amorphous indium gallium zinc oxide with an atomic ratio of In:Ga:Zn = 2:1:1, O atom (of a hydroxyl; neighbours Zn at 2.07 Å (which has 4 O), Zn at 2.07 Å (4 O), In at 2.45 Å (4 O); H at 0.971 Å; 0.97 Å from the defect) at interstitial H (charge -1; as a hydroxyl; nearest metals Zn at 2.4 Å, Zn at 2.4 Å, Ga at 2.8 Å, In at 2.9 Å and Ga at 3.0 Å) | HSE06 ΔSCF on r²SCAN geometries (remark: a learned potential made the glass; it may ionize in a larger cell; metals trap two of the electrons, and in HSE06 such forms are almost never as stable as charge +1; without the cell's charged background, about 0.2 eV higher per unit of positive charge) | O 1s core-level binding energy shift relative to the O average in the defect-free film 0.24 eV
SiO2(101) (α-cristobalite, 4.9 single silanols/nm²), band of the torsion of OH bonded to Hf (one mode per cell) at the reacting site after the step O-HfI3* + H2O → O-HfI2(OH)* + HI (earlier: HfI4 binds at O-H and loses I as HI), 1.6 nm² cell | r²SCAN+rVV10 (remark: not checked against measurements; the product may have lower forms; less sure, as it couples to atoms that were held) | IR intensity per cell with the field normal to the surface 5.4 km/mol
Ir interstitial in a-ZrSiO4, charge +1, Fermi level at mid-gap, mean over cells' lowest sites | DFT-r2SCAN (remark: not checked against measurements; a learned potential made the glass) | solution energy with respect to elemental bulk Ir 2.76 eV | formation energy with μ_Ir set to the energy of an isolated Ir atom -4.34 eV
H interstitial in amorphous In-Sn-O (In:Sn = 9:1), mean over 3 sites with 1 In + 1 Sn around the site, Fermi level at the conduction band minimum, against ½H2 | DFT-HSE06 (remark: a learned potential made the glass; not checked against measurements) | ΔE_f for q = -1, considering only hydridic H for q = -1 1.66 eV
baddeleyite-type HfO2, W–vacancy complex (W_Hf–V_O), on the O site with 3 Hf neighbours at a mean 2.08 Å, net spin 2 μB at charge 0 and 3 μB at charge -1, in a metastable form at charge 0 | DFT-r2SCAN (remark: the host also self-traps holes; from an extrapolated curve; such barriers missed their lab check, and real ones can be far lower) | ΔE_b for hole capture, q = -1 (classical, from potential energy curves along the configuration coordinate) 1.99 eV
V_O defect in amorphous In-W oxide, In/W = 14/1, mean over sites, Fermi level at the conduction band minimum, against ½O2 | DD-PBE0 (remark: a learned potential made the glass; not checked against measurements; single trapped electrons weren't searched, and may be lower in hybrids) | ΔE_f (charge +2) 2.60 eV
bilayer α-In2Se3-type Al2Te3 with both fourfold sides at the interface, sliding from AcBbA BcCaB to AcBbA CaAbC stacking, sites lettered from the bottom, anions in capitals | DFT (LDA) (remark: not checked against measurements) | shear-type domain boundary energy (Frenkel-Kontorova) 0.731 eV/nm | tensile domain wall energy (Frenkel-Kontorova model) 1.274 eV/nm | FK-model width of a tensile domain boundary 6.98 nm
amorphous In-Ga-O with In:Ga = 1:2, H atom (neighbours Ga at 1.65 Å (which has 5 O), Ga at 1.87 Å (5 O); nearest O at 2.40 and 2.52 Å) at interstitial H (charge -1; as H on metal; nearest metals Ga at 1.7 Å, Ga at 1.9 Å, In at 3.3 Å, Ga at 3.4 Å and Ga at 3.4 Å) | HSE06 on r²SCAN geometries (remark: such values missed their lab check, which had only other elements; a learned potential made the glass; usually not the lowest form at this charge) | ²H quadrupole coupling constant C_Q 0.062 MHz | η_Q 0.41
amorphous indium gallium zinc oxide with an atomic ratio of In:Ga:Zn = 2:1:3, O atom (bonded to 3 In and 1 Zn; 3.63 Å from the defect) at interstitial H (charge +1; as a hydroxyl; nearest metals Ga at 2.5 Å, In at 2.5 Å, Ga at 2.8 Å, Zn at 2.9 Å and In at 2.9 Å) | DFT-r2SCAN (remark: not checked against measurements; a learned potential made the glass; without the cell's charged background, about 0.2 eV higher per unit of positive charge; with the core hole its sign may differ) | initial-state O 1s core-level binding energy shift relative to the O average in the defect-free film -0.01 eV | ΔE_B(O 1s, initial state) with respect to the same site in the defect-free cell 0.04 eV
reaction Al(EtCp)(CH3)2* → Al(CH3)2* + (EtCp)* on Al-terminated Ni2Al3(10-11) | RPBE//rev-vdW-DF2 (remark: this method puts whole depositions too far uphill; an adsorbate's ring lies on the surface, and has nearly left its metal) | ΔE of reaction with adsorbates at infinite separation -0.54 eV
CoSi in P213, free-standing 1.75 nm thick (100) film, 32 atomic layers, both faces Co/Si-terminated and cut 0.87 Å above the next Co/Si layer, with 5.2 O atoms/nm² adsorbed in an ordered layer on the top face | DFT-r2SCAN (remark: not checked against measurements; magnetic here, unlike the bulk, perhaps spuriously) | adsorption energy per O atom relative to ½ O2 (negative = bound, no ZPE) -2.85 eV
reaction of Ta(CH3)3Cl2 with HI to form Ta(CH3)3ClI and HCl in the gas phase | transition-state theory with Eckart tunneling on ωB97M-V//ωB97X-D3(BJ) (remark: this method missed its lab check on rates) | log10 of the high-pressure-limit rate constant (cm³ molecule⁻¹ s⁻¹) at 100 °C -23.6 | log10 of the high-pressure-limit rate constant (cm³ molecule⁻¹ s⁻¹) at 200 °C -21.4 | log10 of the high-pressure-limit rate constant (cm³ molecule⁻¹ s⁻¹) at 300 °C -20.0 | log10 of the high-pressure-limit rate constant (cm³ molecule⁻¹ s⁻¹) at 400 °C -18.9